DFT results

Ag5PO4Te [#129], (100) surface plane, terminated by 2 Ag over O
functional: r²SCAN
outward displacement of the outermost Ag atoms relative to the slab centre: -0.37 Å

PtBaSi [#198], (110) surface plane, terminated by Ba over PtBaSi
functional: r²SCAN
outward displacement of the outermost Ba atoms relative to the slab centre: -0.15 Å

Ca2Sr2SbAsO [#107], (110) surface plane, terminated by half a layer of Ca over Sr2SbAsO
functional: r2SCAN+rVV10
outward displacement of the outermost Ca atoms relative to the slab centre: -0.36 Å

Ca3Au3In [Pnma], (001) surface, ending in half a plane of Ca over Au
functional: r²SCAN
outward displacement of the outermost Ca atoms relative to the slab centre: 0.04 Å

AlPt6Y2 [#12], (100) surface plane, terminated by Y over 2 Pt
functional: r²SCAN
outward displacement of the outermost Y atoms relative to the slab centre: -0.05 Å

Ag6SiF12 [R-3], (0001) surface, ending in 3 F over 3 F and 3 Ag
functional: r²SCAN
outward displacement of the outermost F atoms relative to the slab centre: -0.10 Å

CdRb4Br6 [#167], (10-11) surface plane, terminated by half a layer of Cd over Br
functional: r2SCAN+rVV10
outward displacement of the outermost Cd atoms relative to the slab centre: -0.64 Å

ThTe2I2 [#12], (001) surface plane, terminated by Te over 2 I
functional: r2SCAN+rVV10
outward displacement of the outermost Te atoms relative to the slab centre: -0.01 Å

Mg2V2O7 [P-1], (01-1) surface, ending in O over O
functional: r²SCAN
outward displacement of the outermost O atoms relative to the slab centre: 0.41 Å

painite (CaAl9ZrO18B), (11-20) surface plane, terminated by half a layer of Ca2Zr2B2 over O
functional: r²SCAN
outward displacement of the outermost Ca atoms relative to the slab centre: -0.11 Å
outward displacement of the outermost Zr atoms relative to the slab centre: -0.37 Å
outward displacement of the outermost B atoms relative to the slab centre: 0.02 Å

Ba2GeAs2 [#14], (11-1) surface plane, terminated by As over Ba
functional: r2SCAN+rVV10
outward displacement of the outermost As atoms relative to the slab centre: -0.08 Å

Al6Zn2Pt [#71], (011) surface plane, terminated by Al over Zn, Al and Al
functional: r²SCAN
outward displacement of the outermost Al atoms relative to the slab centre: -0.14 Å

ScPtSi [Pnma], (100) surface, ending in half a plane of Sc over PtSi
functional: r²SCAN
outward displacement of the outermost Sc atoms relative to the slab centre: -0.35 Å

NiDy2BaO5 [#71], (011) surface plane, terminated by half a layer of Ba over O
functional: r2SCAN+U
outward displacement of the outermost Ba atoms relative to the slab centre: -0.21 Å

ScY2N3 [#71], (103) surface plane, terminated by ScY2N3 over ScY2N3
functional: r²SCAN
outward displacement of the outermost N atoms relative to the slab centre: -0.10 Å
outward displacement of the outermost Y atoms relative to the slab centre: 0.01 Å
outward displacement of the outermost Sc atoms relative to the slab centre: -0.19 Å

BeSe [#136], (110) surface plane, terminated by half a layer of Be2Se2 over Be
functional: r²SCAN
outward displacement of the outermost Be atoms relative to the slab centre: -0.61 Å
outward displacement of the outermost Se atoms relative to the slab centre: -0.01 Å

BaAg2Sn2 [I4/mmm], (101) surface, ending in half a plane of Ba over Ag
functional: r²SCAN
outward displacement of the outermost Ba atoms relative to the slab centre: -0.28 Å

Nb2MgO4 [#57], (110) surface plane, terminated by 2 Nb over 3 O
functional: r²SCAN
outward displacement of the outermost Nb atoms relative to the slab centre: 0.12 Å

alpha-HgI2, (114) surface plane, terminated by I over Hg
functional: r2SCAN+rVV10
outward displacement of the outermost I atoms relative to the slab centre: -0.04 Å

Sr2GaNbO6 [I4/m], (100) surface, ending in half a plane of O over half a plane of O and Sr2GaNbO2
functional: r²SCAN
outward displacement of the outermost O atoms relative to the slab centre: -0.15 Å

Rh4In3Ga [P4/mmm], (001) surface, ending in half a plane of In over Rh and In
functional: r²SCAN
outward displacement of the outermost In atoms relative to the slab centre: -0.33 Å

Sc4C3 [#220], (100) surface plane, terminated by half a layer of C over 2 Sc
functional: r²SCAN
outward displacement of the outermost C atoms relative to the slab centre: -1.48 Å

Tm2SrS4 [#62], (001) surface plane, terminated by S over S and Sr
functional: r²SCAN
outward displacement of the outermost S atoms relative to the slab centre: -0.04 Å

orthorhombic-I HfO2 [#61], (001) surface plane, terminated by O over O and Hf
functional: r²SCAN
outward displacement of the outermost O atoms relative to the slab centre: -0.18 Å

chalcopyrite CdGeP2 [#122], (101) surface plane, terminated by half a layer of P over Cd
functional: r²SCAN
outward displacement of the outermost P atoms relative to the slab centre: -0.38 Å

Ni5O12As2 [#12], (110) surface plane, terminated by O over O
functional: r²SCAN
outward displacement of the outermost O atoms relative to the slab centre: -0.21 Å

AuCu3-type Sn3Y, (111) surface plane, terminated by Sn3Y over Sn3Y
functional: r²SCAN
outward displacement of the outermost Y atoms relative to the slab centre: -0.23 Å
outward displacement of the outermost Sn atoms relative to the slab centre: 0.11 Å

ordered BeSnAs0.5P1.5 [#5], (001) surface plane, terminated by half a layer of As over Sn
functional: r²SCAN
outward displacement of the outermost As atoms relative to the slab centre: -0.07 Å

Ti2Lu2O7 [#12], (001) surface plane, terminated by half a layer of O over Ti
functional: r²SCAN
outward displacement of the outermost O atoms relative to the slab centre: 1.14 Å

YRhIr [Imma], (011) surface, ending in half a plane of Rh over Y
functional: r²SCAN
outward displacement of the outermost Rh atoms relative to the slab centre: -0.08 Å

Ta2Zn4O9 [#165], (10-11) surface plane, terminated by O (out of 3 O) over Zn (out of Zn2Ta), O, 2 O, ZnTa (out of Zn2Ta), 2 O (out of 3 O) and Zn2Ta
functional: r²SCAN
outward displacement of the outermost O atoms relative to the slab centre: -0.11 Å

ZrCoSn [P-62m], (10-10) surface, ending in half a plane of ZrCoSn over Sn
functional: r²SCAN
outward displacement of the outermost Co atoms relative to the slab centre: -0.29 Å
outward displacement of the outermost Sn atoms relative to the slab centre: 0.29 Å
outward displacement of the outermost Zr atoms relative to the slab centre: -0.35 Å